First-principles data

| Formula | Space group | System | Functional | Remark | Result |
|---|---|---|---|---|---|
| LaPbSOCl | Pm | - | SevenNet-0+D3(BJ) (machine-learned potential) | doubtful: the cell and its end members may not have kept one structure | enthalpy of mixing ΔH$_{mix}$ from the P21/m end members LaPbO$_2$Cl and LaPbS$_2$Cl 22.87 meV/atom |
| YPSe$_4$ | P$\bar{1}$ | at 0.5 GPa | r²SCAN+D3(BJ) | - | a 6.652 angstrom; b lattice parameter 6.829 angstrom; length of lattice vector c 7.020 angstrom; ρ$_{calc}$ 4.590 g/cc; average nearest-neighbor distance 2.303 angstrom |
| V2TaCrNb2C6 | C2 | - | MACE-MPA-0 (machine-learned potential) | not the ground state; doubtful: the cell and its end members may not have kept one structure | enthalpy of mixing ΔH$_{mix}$ from the Imm2 end members VTaNbC$_3$ and VCrNbC$_3$ -5.192 meV/atom |
| Ir2RhPt | I-4m2 | - | DFT (PBEsol) | - | directionally averaged resistivity–mean free path product 5.048 10⁻¹⁶ Ω m²; ρλ perpendicular to the c-axis 4.429 10⁻¹⁶ Ω m²; out-of-plane (c-axis) ρλ product 7.008 10⁻¹⁶ Ω m²; Hill-averaged Poisson ratio 0.265; longitudinal acoustic velocity (polycrystalline average) 5.449 km/s; transverse wave speed c$_T$ in a polycrystalline solid 3.083 km/s |
| InAlSb$_2$ | P$\bar{4}$m2 | -1% biaxial strain in the (001) plane | HSE06 hybrid DFT | - | computed smallest direct gap 1.189 eV |
| Er2BiN2 | I4/mmm | on the lattice of Er2BiO2 | DFT (PBEsol) | - | computed band gap 0.00 eV |
| ordered Zn0.5Hg0.5S0.25Se0.25Te0.5 | Fmm2 | - | DFT (PBEsol) | - | E$_f$ -0.33 eV/atom |
| MgPdZn | Amm2 | - | r2SCAN meta-GGA | - | E$_f$ -0.50 eV/atom |
| MgAgF$_4$ | P2$_1$/c | - | PBEsol+SOC | - | computed band gap 0.00 eV |
| MoGaOCl$_4$ | C2 | - | r²SCAN+rVV10 | - | mean distance d$_{avg}$ of the 8 nearest atoms from the Ga site 3.180 angstrom |
| Li$_2$AlRhO$_4$ | P2/m | - | HSE06 hybrid DFT | - | E$_f$ -2.12 eV/atom |
| Li$_2$H$_4$O$_2$BrI | Pmm2 | - | r2SCAN meta-GGA | - | computed smallest direct gap 4.459 eV |